## HfTa5W6 (C2/m), neutral O interstitial, 24-atom cell, from the pure elements
r²SCAN results
defect formation energy: -3.38 eV

## CdHgO2 (R-3m, no. 166), (11-20)-oriented surface, 7.0-Å-thick slab
HSE results
mean distance to the nearest neighbour: 2.036 Å
distance between the film's outermost nuclei: 5.442 Å
shortest distance between two atoms: 1.973 Å

## TiV3In2C2 (P3m1, no. 156), manganese substitutional on titanium (Mn_Ti), substitution level 1/4
GGA-PBEsol results
substitution energy: 1.71 eV

## Ti4CuGa5 (P4/m, no. 83), (101)-oriented surface, 13.1-Å-thick slab
r2SCAN+D3(BJ)-ATM results
density of states within about 0.2 eV of the Fermi level: 0.662 states/eV per atom

## SrAlSi2 (P-3m1, no. 164), neutral vacant strontium site (Va_Sr), 32-atom cell, chemical potentials of the pure elements
PET-OMAD-S (machine-learned potential) results
defect formation energy: 3.03 eV

## Au3Zn (P-6m2, no. 187), gallium substitutional on zinc (Ga_Zn), substitution level 1/9
r²SCAN results
lattice constant a: 2.960 Å
lattice constant c: 8.881 Å
mean distance from the doped site to its 12 nearest neighbours: 2.827 Å
change in volume per atom: 0.152 %

## YCuAl (P-62m, no. 189)
r²SCAN results
energy of formation: -0.50 eV per atom

## Ir6CoGa5 (Immm), (001) surface, 6.4 Å film
HSE results
remark: doubtful
density of states within about 0.2 eV of the Fermi level: 0.403 states/eV per atom
largest spin moment on one atom: 2.175 μB

## TiO2 (titanium(IV) oxide), (001)-oriented film, thickness ≈ 7 Å, V substituted for the outermost Ti
GGA-PBEsol results
mean distance to the nearest neighbour: 1.831 Å
height between the outermost atoms: 5.812 Å
distance from a replaced site to the nearest atom of the rest of the film: 1.768 Å

## CoNiAl6 (P-6m2, no. 187)
TPSS results
density of states within about 0.4 eV of the Fermi level: 0.328 states/eV per atom

## V2WSi2 (P4/mbm), (100) surface, 9.7 Å film
GGA-PBEsol results
work function: 4.73 eV

## NbIr, (001) film, about 10 Å thick, with Hf for the outermost Nb
HSE results
density of states within about 0.2 eV of the Fermi level: 0.484 states/eV per atom

## CoPt2Ni (R-3m), (11-20) surface, 12.0 Å film
GGA-PBEsol results
net moment: 0.82 μB per atom

## MgZr6Sn (P-6m2, no. 187), lead substitutional on tin (Pb_Sn), substitution level 1/6
HSE results
density of states within about 0.4 eV of the Fermi level: 0.622 states/eV per atom

## Pd4Ni2Ge2Si (Amm2, no. 38), neutral vacant silicon site (Va_Si), 36-atom cell, chemical potentials of the pure elements
HSE results
remark: doubtful: it includes the strain energy of another functional's geometry
defect formation energy: 3.75 eV

## AlTiSiN (P63mc, no. 186)
LDA results
density of states within about 0.2 eV of the Fermi level: 0.594 states/eV per atom